Calculated properties

detailed balance with unit sticking on rev-vdW-DF2 predicts that SiCl3N(CH3)2 adsorbed on Sc/Si-terminated ScSi(010) (axes c < a < b) (remark: this method missed its lab check on binding energies; some starts fell apart, so it may be short-lived) has a lg(k_des/s⁻¹) at T = 200 °C of 7.1, a lg(k_des/s⁻¹) at T = 300 °C of 8.8 and a lg(k_des/s⁻¹) at T = 400 °C of 9.9.